Simulation summary

[PBEsol] Cs2HfF4Cl2 (space group C2/m) (remark: doubtful): hole conductivity effective mass (directional harmonic mean) = 2.977 mₑ, isotropic Poisson ratio (VRH) = 0.325